Simulation summary

Calculations on polar Pca2₁ HfO2 with cation-site Al and anion-site H fractions of 3.12% and 1.56% respectively (stress-free, one quasi-random Hf31AlO63H cell, uniform polarization reversal through the tetragonal structure) with HSE06 on r²SCAN+rVV10 geometries (remark: the tetragonal structure is distorted) yield a computed bandgap energy (at the transition state) of 6.17 eV.

Calculations on lithium- and hafnium-codoped wurtzite AlN, with 4.17% and 8.33% of cation sites occupied, respectively (stress-free, one quasi-random Al42Hf4Li2N48 cell) with HSE06 on r²SCAN+rVV10 geometries (remark: this method missed its lab check) yield a computed bandgap energy (counting any defect levels) of 4.30 eV.

Calculations on calcium- and hafnium-codoped wurtzite AlN, with 8.33% and 8.33% of cation sites occupied, respectively ((0001) film at +2% biaxial strain, one quasi-random Al40Ca4Hf4N48 cell, uniform polarization reversal through the layered hexagonal structure) with HSE06 on r²SCAN+rVV10 geometries yield a computed bandgap energy (at the transition state) of 2.94 eV.

With DFT (r2SCAN), we obtain for polar Pca2₁ Hf0.5Zr0.5O2 containing Sr on 3.12% of cation sites together with compensating O-site vacancies on 1.56% of O sites (clamped to the polar phase's (111) plane at 0% biaxial strain, in its own lowest orientation, one quasi-random Zr16Hf15SrO63 cell) (remark: not checked against measurements) a computed bandgap energy (counting any defect levels) of 4.09 eV.

With HSE06 on r²SCAN+rVV10 geometries, we obtain for polar orthorhombic (Pca21) Hf0.75Zr0.25O2 with Si on 6.25% of the cation sites (stress-free, one quasi-random Hf23Zr7Si2O64 cell, uniform polarization reversal with the polar and spacer layers swapping roles) a computed bandgap energy (at the transition state) of 6.16 eV.

With optB86b-vdW, we obtain for a 4-layer stack of GaS in AbbA CaaC AccA CbbC stacking (sites lettered from the bottom, anions in capitals) (remark: not checked against measurements) a computed bandgap energy of 1.80 eV.

With DD-PBE0 on r²SCAN+rVV10 geometries, we obtain for NaTaO3 perovskite ((110) film at +2% biaxial strain, space group Pna21) (remark: not checked against measurements) a computed bandgap energy of 4.38 eV.

Calculations on polar Pca2₁ ZrO2 containing Eu on 6.25% of cation sites together with compensating O-site vacancies on 1.56% of O sites (stress-free, one quasi-random Zr30Eu2O63 cell, uniform polarization reversal through the tetragonal structure) with HSE06 on r²SCAN+rVV10 geometries (remark: 4f levels left out) yield a computed bandgap energy (at the transition state) of 5.28 eV.

Calculations on AlN (wurtzite), Dy content 25% of cation sites (stress-free, one quasi-random Al36Dy12N48 cell, lowest unconstrained path found for polarization reversal in 48 formula units) with HSE06 on r²SCAN+rVV10 geometries (remark: 4f levels left out) yield a computed bandgap energy (at the transition state) of 3.93 eV.

Calculations on HfO2:Ce (Pca2₁, Ce on 6.25% of cation sites) ((001) film at +3% biaxial strain, one quasi-random Hf30Ce2O64 cell, uniform polarization reversal with oxygen crossing the cation planes, through Pbcm) with HSE06 on r²SCAN+rVV10 geometries yield a computed bandgap energy (at the transition state) of 3.34 eV.

With HSE06 on r²SCAN+rVV10 geometries, we obtain for Hf0.5Zr0.5O2:Al,F (antipolar Pbca, Al = 6.25% of cations, F = 3.12% of anions) (stress-free, one quasi-random Hf15Zr15Al2O62F2 cell) (remark: not checked against measurements) a computed bandgap energy (counting any defect levels) of 5.50 eV.

Calculations on polar o-HfO2 co-doped on the cation sublattice with Sc (6.25%) and Mo (3.12%) (stress-free, one quasi-random Hf29Sc2MoO64 cell) with DFT-LDA (remark: not checked against measurements) yield a computed bandgap energy (counting any defect levels) of 1.84 eV.